DD-PBE0 on HSE06 geometries predicts that the Mg_C–B_C center in carbon [Fd-3m] (charge +1, spin 1, about C3v symmetry, nucleus: C with 4 C at 1.53 to 1.54 Å, 2.35 Å from the atom with the most spin, mean of 6 alike) has an isotropic ¹³C hyperfine coupling a of 11.0 MHz, an axial ¹³C hyperfine coupling b (A∥ = a + 2b) of 2.53 MHz and a net spin on the atom (in its Voronoi cell) of 0.036 electrons. DD-PBE0 on HSE06 geometries gives the Sc_Si–C_Si center in 4H-carborundum (4H polytype, charge 0, spin 1/2, on the hexagonal site of Si and the quasi-cubic site of Si, about Cs symmetry, nucleus: C with 4 Si at 1.88 Å, 2.9 Å from the atom with the most spin, mean of 2 alike) an isotropic ¹³C hyperfine coupling a of 17.5 MHz, an axial ¹³C hyperfine coupling b (A∥ = a + 2b) of 5.17 MHz and a net spin on the atom (in its Voronoi cell) of 0.047 electrons.